Simulation summary

Calculations on the reaction [C4H12NSi]* + Ru(cymene)(chd) → [C4H12NSi]Ru(cymene)* + chd (Ru(cymene)(chd) = (1,3-cyclohexadiene)(p-cymene)ruthenium) at a full inhibitor layer of bis(dimethylamino)dimethylsilane (bound by SiMe2(NMe2)2 + H* → SiC4H12N* + C2H7N; 2.1 per nm²), less one molecule per cell, on a-SiO2 (4.1 OH/nm²) (10 Pa gas pressure, 1.45 nm² cell) with transition-state theory on rev-vdW-DF2//r2SCAN+rVV10 (remark: not checked against measurements; from a constrained structure, not a true saddle; one patch of a glass that a learned potential made; other bonds change too; the reference layer relaxed to a lower form; the separated products may be too high; the slab has a lower form; the true top may be higher; with estimated vibrations) yield a log10 of the net rate per site in s⁻¹, ignoring competing reactions (150 °C) of -25.7, a log10 of the net rate per site in s⁻¹, ignoring competing reactions (250 °C) of -21.4 and a log10 of the net rate per site in s⁻¹, ignoring competing reactions (350 °C) of -18.5.